Simulation summary

| formula | space group | case | theory | remark | result |
|---|---|---|---|---|---|
| Hg3ZnS2Te2 | Pmm2 | - | PET-MAD-S 1.6 (machine-learned potential) | without LO-TO splitting | highest phonon wavenumber at q = 0 (without LO–TO splitting) 249 cm-1 |
| BaPbGe2O6 | Fm-3m | - | DFT-PBEsol | - | isotropic shear modulus μ (Hill approximation) 114.5 GPa; modulus of elasticity (Hill average) 280.4 GPa; C11 274.0 GPa; C12 117.3 GPa; C44 147.7 GPa; Poisson's ratio (Voigt–Reuss–Hill average) 0.224 |
| NiAuSn | I4/mmm | - | DFT-HSE06 | without LO-TO splitting | highest phonon wavenumber at q = 0 (without LO–TO splitting) 198 cm-1 |
| Rb4AlGa3Si2Ge2 | Imm2 | - | PET-MAD-S 1.6+D3(BJ) (machine-learned potential) | - | lowest q = 0 optical phonon frequency ν_opt (minus sign if imaginary) 49.06 cm-1 |
| Nb3SeTe8 | C2/m | - | HSE06+D3(BJ) | - | volume per atom 25.2 Å³/atom |
| Sc4Ir2Pt | R-3m | - | DFT-PBEsol | - | C33 193.6 GPa; C44 64.24 GPa; Poisson's ratio (Voigt–Reuss–Hill average) 0.322; longitudinal sound speed in the polycrystalline material 4.630 km/s; S-wave velocity of the polycrystalline material 2.371 km/s; Debye characteristic temperature from elastic data 299.6 K |
| LiSrZnF6 | P312 | (0001) biaxial strain, ε = -0.75% | DFT-PBEsol | without LO-TO splitting | highest phonon wavenumber at q = 0 (without LO–TO splitting) 452 cm-1 |
| Ag2Al2Se2TeS | P1 | under 4 GPa pressure | DFT-r2SCAN | - | maximum first-shell bond length around sulfur 2.509 Å; ΔV/V0 -6.968 % |
| ScCuS2 | P-421m | - | DFT-r2SCAN | - | ΔEf -1.49 eV/atom |
| B7PSb6 | I-4m2 | - | DFT-PBEsol | - | C44 108.0 GPa; Poisson's ratio (Voigt–Reuss–Hill average) 0.184; calculated Vickers hardness (empirical relation) 13.52 GPa; longitudinal sound speed in the polycrystalline material 6.255 km/s; S-wave velocity of the polycrystalline material 3.893 km/s; Debye characteristic temperature from elastic data 498.6 K |
| K4OBrI | I4mm | - | DFT-HSE06 | - | computed lowest direct bandgap 2.339 eV |
| TaRhCu2 | I4/mmm | - | DFT-r2SCAN | - | 300 K lattice-scattering resistivity in the basal plane 33.00 μΩ·cm; phonon-limited resistivity along the c axis at room temperature 88.41 μΩ·cm; electron-phonon coupling constant λ 0.882; electron MFP at room temperature 4.459 nm |
| LiSO3F | C2/m | (001) biaxial strain, ε = -1.5% | OFR2 | - | computed Eg 6.18 eV |
| MgB2C2 | Pnnm | strained +5.4% in shear between [010] and [001] | DFT-HSE06 | - | computed Eg 2.24 eV |
| LiCdSeI | R3m | - | SCAN0 | - | computed lowest direct bandgap 3.266 eV |
| La2InAl | P4/mmm | - | DFT-PBEsol | without LO-TO splitting | highest phonon wavenumber at q = 0 (without LO–TO splitting) 199 cm-1 |